Calculated properties

At the DFT-PBEsol level, NbWB in Cmcm shows a volume of 12.7 Å³ per atom.
According to MS2, Pt substituting for Si in orthorhombic BeSiN2 in Pna21 (1 in 8) has a theoretical widest gap near the Fermi level of 2.843 eV and a theoretical gap between filled and empty levels of 0.623 eV.
At the DFT-r2SCAN level, KScRu2O6 in Imm2 shows a density of states within about 0.2 eV of the Fermi level of 0.294 states/eV per atom, a spin polarisation near the Fermi level of -99.81 % and a largest spin moment on one atom of 1.178 μB.
According to DFT (LDA), a (10-11) film of PtAg2 (t_film ≈ 11 Å, surface ∥ parent {511}_cubic, outermost Ag → Cu) has a density of states within about 0.2 eV of the Fermi level of 0.414 states/eV per atom.
At the DFT-r2SCAN level, B substituting for Cu in chalcopyrite CuGaS2 (on 1 of 8 sublattice sites) shows a substitution energy of 3.87 eV.
According to DFT-r2SCAN, Ge substituting for Te in TeO3 in R-3c (1 in 8) has a lattice constant a of 4.935 Å, a lattice constant c of 13.08 Å, a mean distance from the doped site to its 6 nearest neighbours of 1.873 Å and a change in volume per atom of -0.358 %.
At the DFT (LDA) level, a (10-10)-oriented surface of CaLa2Te3 in P-3m1 (thickness t = 3.9 Å) shows a work function of 4.03 eV.
According to PBEsol+DMFT, a (0001)-oriented surface of Pd2Sn4Sb in R-3m (thickness t = 9.5 Å) has a largest lasting moment of a d shell in the paramagnet of 0.003 μB, a largest instantaneous moment of a d shell of 0.701 μB and a mass enhancement of the quasiparticles of 1.004.
According to DFT-r2SCAN, a (110)-oriented surface of NaCl-type PuTe (thickness t = 6.5 Å) has a density of states within about 0.2 eV of the Fermi level of 1.100 states/eV per atom, a spin polarisation near the Fermi level of 90.97 % and a largest spin moment on one atom of 5.719 μB.
At the PBEsol+DMFT level, Li2FeBr4 in Cmmm shows a largest lasting moment of a d shell in the paramagnet of 3.879 μB and a largest instantaneous moment of a d shell of 3.895 μB.
According to DFT-PBEsol, a (100)-oriented surface of HoCuS2 in Pnma (thickness t = 6.7 Å) (remark: not the ground state) has a net moment of 1.00 μB per atom.
At the DFT-PBEsol level, O substituting for N (6-fold site) in Mg3MnN3 in Cmcm (on 1 of 12 sublattice sites) shows a net spin moment of the cell of 0.998 μB and a largest spin moment on one atom of 2.202 μB.
According to rev-vdW-DF2, neutral Ir on the Ti site (site 1 of 2) in Ti5TaIr2 in P-4m2 (periodic cell with 32 atoms) has a density of states within about 0.4 eV of the Fermi level of 1.089 states/eV per atom.
According to PET-MAD-S 1.6 (machine-learned potential), KAg3Cl5F in Amm2 has a volume of 24.5 Å³ per atom.
According to DFT-r2SCAN, TiMo3Te8 in Pmm2 has a density of states within about 0.4 eV of the Fermi level of 0.428 states/eV per atom.
According to DFT-r2SCAN, FePdNi2Pt in P1 has a mean distance from Pt to its 12 nearest neighbours of 2.653 Å.
According to r2SCAN+SOC, Au substituting for Pd (site 1 of 4) in LaHf2Pd9 in P4/mmm (on 1 of 18 sublattice sites) has a density of states within about 0.4 eV of the Fermi level of 0.110 states/eV per atom.
According to TM, C substituting for N (site 1 of 2) in Al5N4As in Cm (on 1 of 12 sublattice sites) has a density of states within about 0.4 eV of the Fermi level of 0.048 states/eV per atom.
At the DFT-HSE06 level, La9AlSn2 in P4/mmm shows a density of states within about 0.4 eV of the Fermi level of 0.987 states/eV per atom.
At the HSEsol level, Zr3Fe4In in C2/m shows a density of states within about 0.4 eV of the Fermi level of 0.357 states/eV per atom.
At the HISS+SOC level, a (10-10) film of Ta2NbP3 (about 10 Å thick ({11-20} on the underlying hexagonal axes), with W for the outermost Ta) shows a work function of 4.45 eV.
According to PET-OMAD-S (machine-learned potential), Ba2NiSbO6 in Fm-3m has a volume of 12.8 Å³ per atom.
At the DFT-r2SCAN level, a (001)-oriented surface of La3IrPt in C2/m (thickness t = 9.4 Å) shows a theoretical band gap of 0.00 eV.
According to DFT-HSE06, a (11-20)-oriented surface of Ni2CuAl4 in R-3m (thickness t = 6.1 Å) has a work function of 4.71 eV.